Computed values

Compound & Case & Functional & Remark & Result \\
\hline
amorphous InGaZnO4 (a-InGaZnO4) & O atom (bonded to 1 In and 2 Ga; 3.11 Å from the defect) at interstitial H (charge -1; as H on metal; nearest metals Ga at 1.6 Å, Zn at 2.9 Å, Ga at 3.2 Å, In at 3.2 Å and Ga at 3.3 Å) & r²SCAN & such values missed their lab check; a learned potential made the glass; usually not the lowest form at this charge & ¹⁷O quadrupole coupling constant (C_Q) -4.32 MHz; electric field gradient asymmetry parameter 0.80 \\
amorphous In-Ga-Zn oxide (In:Ga:Zn = 5:1:3) & O atom (bonded to 3 In and 1 Zn at 2.06 to 2.27 Å), defect-free, quenched sample 3 & HSE06 on r²SCAN geometries & such values missed their lab check; a learned potential made the glass & ¹⁷O quadrupole coupling constant (C_Q) 2.76 MHz \\
a-In–Ga–Zn–O with cation ratio In:Ga:Zn = 4:2:3 & O atom (bonded to 2 In, 1 Ga and 1 Zn; 3.73 Å from the defect) at interstitial H (charge -1; as H on metal; nearest metals In at 1.8 Å, In at 2.0 Å, Ga at 2.1 Å, In at 2.6 Å and In at 3.5 Å) & LAK on r²SCAN geometries & such values missed their lab check; a learned potential made the glass; usually not the lowest form at this charge & ¹⁷O quadrupole coupling constant (C_Q) 2.48 MHz \\
a-In–Ga–Zn–O with cation ratio In:Ga:Zn = 3:2:1 & O atom (bonded to 3 In and 1 Ga; 3.02 Å from the defect) at interstitial H (charge +1; as a hydroxyl; nearest metals Ga at 2.4 Å, In at 2.6 Å, In at 2.9 Å, In at 2.9 Å and In at 3.1 Å) & LAK on r²SCAN geometries & such values missed their lab check; a learned potential made the glass; includes a lasting rearrangement of the glass & ¹⁷O quadrupole coupling constant (C_Q) -2.67 MHz \\
non-crystalline In-Zn oxide of metal composition In:Zn = 1:5 & O atom (bonded to 3 Zn; 2.86 Å from the defect) at an O vacancy holding one H (charge +1; as H on metal; the missing O was bonded to 4 Zn; nearest metals Zn at 2.0 Å, Zn at 2.1 Å, Zn at 2.2 Å, Zn at 2.6 Å and Zn at 3.6 Å) & r²SCAN & such values missed their lab check; a learned potential made the glass; includes a lasting rearrangement of the glass & ¹⁷O quadrupole coupling constant (C_Q) 2.90 MHz; electric field gradient asymmetry parameter 0.43 \\
a-In–Ga–Zn–O with cation ratio In:Ga:Zn = 1:1:4 & O atom (bonded to 4 Zn at 1.92 to 2.03 Å), defect-free, quenched sample 1 & r²SCAN with semicore states & such values missed their lab check; a learned potential made the glass & ¹⁷O quadrupole coupling constant (C_Q) -2.14 MHz \\
amorphous In-Ga-Zn oxide (In:Ga:Zn = 1:2:1) & O atom (bonded to 1 In and 2 Ga; 3.52 Å from the defect) at an O vacancy (charge 0; the missing O was bonded to 1 In, 1 Ga and 1 Zn; nearest metals Ga at 1.6 Å, Zn at 1.8 Å, In at 2.0 Å, Zn at 3.4 Å and Ga at 3.5 Å) & LAK on r²SCAN geometries & such values missed their lab check; a learned potential made the glass & ¹⁷O quadrupole coupling constant (C_Q) 4.88 MHz \\
non-crystalline In-Ga oxide of metal composition In:Ga = 3:1 & O atom (bonded to 3 In and 1 Ga at 2.09 to 2.13 Å), defect-free, quenched sample 1 & HSE06 on r²SCAN geometries & such values missed their lab check; a learned potential made the glass & ¹⁷O quadrupole coupling constant (C_Q) 1.83 MHz \\
a-In–Ga–Zn–O with cation ratio In:Ga:Zn = 5:1:6 & O atom (bonded to 2 In and 2 Zn; 2.68 Å from the defect) at interstitial H (charge -1; as H on metal; nearest metals In at 2.1 Å, In at 2.2 Å, In at 2.2 Å, In at 2.9 Å and Zn at 2.9 Å) & r²SCAN & such values missed their lab check; a learned potential made the glass; usually not the lowest form at this charge & ¹⁷O quadrupole coupling constant (C_Q) 3.06 MHz; electric field gradient asymmetry parameter 0.70 \\
a-In–Ga–Zn–O with cation ratio In:Ga:Zn = 10:1:1 & O atom (bonded to 4 In at 2.14 to 2.22 Å), defect-free, quenched sample 3 & r²SCAN & such values missed their lab check; a learned potential made the glass; the sign means little, as η is near 1 & ¹⁷O quadrupole coupling constant (C_Q) -1.61 MHz; electric field gradient asymmetry parameter 0.91 \\